Computed values

Ti₄MoGa in P4/mcc | hybrid DFT (HSE06) | elastic modulus C33: 244.0 GPa | elastic modulus C44: 52.17 GPa | Poisson's ratio (Hill): 0.364 | polycrystalline P-wave velocity: 5.699 km s⁻¹ | transverse elastic wave velocity in the polycrystal: 2.631 km s⁻¹ | Debye temperature from elastic wave velocities: 344.6 K
CrTe in I-4m2 | hybrid DFT (HSE06) (remark: not the ground state; doubtful) | theoretical bandgap energy: 0.35 eV; vs measured: CrTe (B8_1 (NiAs type), P63/mmc): band gap 0 eV (metallic, no gap)
CaWSe₄ in I4₁/a | DFT (PBEsol) | elastic modulus C12: 35.53 GPa | elastic modulus C13: 33.31 GPa | elastic modulus C33: 42.55 GPa | elastic modulus C44: 4.11 GPa | Poisson's ratio (Hill): 0.410 | polycrystalline P-wave velocity: 3.037 km s⁻¹
CdI2-type SiS₂, [0001], [1-100] shear strain component = +6.75% | PET-MAD-S 1.6+D3(BJ) (machine-learned potential) | strain energy: 1.539 meV per atom | σ_shear: 0.286 GPa
Co2Sn3Pb in Fmm2 | DFT (PBEsol) | lowest optical phonon frequency at Γ (imaginary shown as negative): 91.74 cm-1
ScNiCr₂O₆ in R3 | WC | magnetization M: 0.30 μB/atom
CsRbCdNiF₆ in F-43m, spin-paired calculation | AM05 (remark: doubtful: it includes the strain energy of another functional's geometry) | energy with respect to the ferromagnetically initialized state: 777.9 meV per Ni atom
TiTa2Mo in P42/mmc | rMS-RPBEl (remark: doubtful: it includes the strain energy of another functional's geometry) | ΔHf: -0.04 eV/atom
ordered Al₀.₂₅Ga₀.₇₅P₀.₅As₀.₅ in Cm, under 3 GPa pressure | HSE06@PBE | theoretical minimum direct band gap: 2.252 eV
ordered WSi₁.₅Ge₀.₅ in Amm2, +2.4% [100] uniaxial strain, lateral dimensions fixed | DFT (r2SCAN) | mean distance to the closest neighbouring atom: 2.602 angstrom | min. Ge–1NN distance: 2.609 angstrom | longest Ge bond length in the first coordination shell: 2.712 angstrom
UPtIn in P-62m, +4.5% isotropic strain within the (10-10) plane | DFT (PBEsol) | magnetization M: 0.76 μB/atom; vs measured: unstrained UPtIn (Fe2P type, P-62m): saturation moment per atom 0.0833 μB (polycrystal, 4.2 K, spontaneous moment)
PtCu in C2/m | DFT (r2SCAN) | cell volume per atom: 13.7 Å3/atom
FePd₂Ni in P2/m, under 4 GPa pressure | WC | magnetization M: 1.09 μB/atom
NaInSbH in P6₃mc | hybrid DFT (HSE06) | ΔHf: -0.24 eV/atom
BaBi₂In₂O₇ in R32 | HSE06+BSE | electron–hole binding energy of the lowest direct excitonic state: 1.070 eV | lowest optically allowed excitonic transition energy: 3.281 eV | n at 589 nm including e–h interaction: 2.096
YIrP in P-6m2 | WC | average DOS within approximately ±0.2 eV of the Fermi level: 0.671 states/eV per atom | mean Fermi velocity ⟨vF⟩: 4.751 10⁵ m/s
LaVSe₄ in I4₁/a | GW (G0W0 from r2SCAN) | theoretical minimum direct band gap: 1.382 eV
Sr5CaMg4 in P4/mmm | PET-OMat-S (machine-learned potential) | lowest optical phonon frequency at Γ (imaginary shown as negative): 35.29 cm-1
CdBe₂S₂Se in R3m | r2SCAN-L | electron effective mass m*: 0.28 mₑ
Nb₂MnTe₄ in C2/m, 120° spin spiral | WC | theoretical bandgap energy: 0.00 eV
SrCu₃Ge₄O₁₂ in Im-3, +1% isotropic strain within the (001) plane | DFT (PBEsol) | maximum local spin moment: 0.609 μB | strain energy: 2.314 meV per atom | mean biaxial stress (tension positive): 4.277 GPa
LaLuS₃ in Pnma | MACE-MPA-0+D3(BJ) (machine-learned potential) | ΔHf: -2.31 eV/atom
AlGaSe₂Te in R3m | r2SCAN+D3(BJ) (remark: doubtful) | hole eff. mass (directional harmonic avg.): 0.453 mₑ
Sr3GeO in Pnma, at 6 GPa | SG4 | reflectivity at 589 nm: 43.49 % | real part of the complex refractive index at 589 nm: 3.736 | real part of the complex refractive index at 193 nm: 1.208 | extinction coefficient at 193 nm: 1.247
Ba₃V₂O₆ in I4/mmm | DFT (PBEsol) | cell volume per atom: 14.9 Å3/atom
In₂AlSe₄ in I-4 | DFT (PBEsol) | average DOS within approximately ±0.2 eV of the Fermi level: 0.331 states/eV per atom
CoCu₃Al in I4mm | DFT (PBEsol) | cell volume per atom: 11.7 Å3/atom
NaGaGeO4 in I-4 | PBEsol+D3 | hole eff. mass (directional harmonic avg.): 2.768 mₑ
Zn₆Sn in R-3m, same cell size and shape as Ag₆Sn | DFT (r2SCAN) | theoretical bandgap energy: 0.00 eV
VCuCd₂ in P4/mmm, same cell size and shape as VCuGa₂ | DFT-LDA | magnetization M: 0.00 μB/atom
GaScO₃ in R3m | DFT (PBEsol) | ΔHf: -2.54 eV/atom
CuCr₂Se₄ in Fd-3m, -2.25% uniaxial deformation along [111] | LAK | magnetization M: 0.75 μB/atom; vs measured: unstrained CuCr2Se4 (normal spinel, Fd-3m): saturation moment per atom 0.706 μB